crystal; symmetry; functional; remark; energy of formation [eV per atom]
Mg-Zr compound Mg7Zr; Fm-3m, #225; DFT-PBE; -; 0.05
InAg3Se2; Pmmm; DFT-r2SCAN; doubtful: it includes the strain energy of another functional's geometry; 0.16
magnesium zirconium titanium oxide Mg2ZrTiO6; Pmm2, #25; TPSS; doubtful: it includes the strain energy of another functional's geometry; -2.80
MgPbBi2; P4/mmm; DFT (LDA); -; -0.04
Hf2 S2 Se1 Te1; P3m1, #156; PBE+D3(BJ); -; -1.37
calcium zinc oxide CaZnO2; R3m, #160; DFT-r2SCAN; -; -2.21
GaAl4As5; R3m; DFT (LDA); -; -0.47
Ag-Sn compound Ag2Sn3; P-3m1, #164; DFT-PBEsol; doubtful: it includes the strain energy of another functional's geometry; 0.07
gadolinium hafnium antimonide Gd4HfSb9; P4/n, #85; PBE+U; -; -0.62
Al4 C1 Hf8 N3; P-3m1, #164; DFT-PBEsol; -; -1.09
MgHgZn3S5; R3m; DFT (LDA); -; -0.82
Ge2PtS4Se2; P-3m1; rev-vdW-DF2; -; -0.30
lanthanum scandium oxide La3ScO6; R3, #146; SevenNet-l3i5 (machine-learned potential); -; -3.41
Hf1 Ir1 Nb1 O8 V1; Pmmm, #47; DFT-r2SCAN; doubtful: it includes the strain energy of another functional's geometry; -2.51
yttrium scandium arsenide YScAs2; P4/mmm, #123; DFT-PBEsol; -; -1.45
Ge2SbGaSe5; P3m1; LAK; doubtful: it includes the strain energy of another functional's geometry; -0.16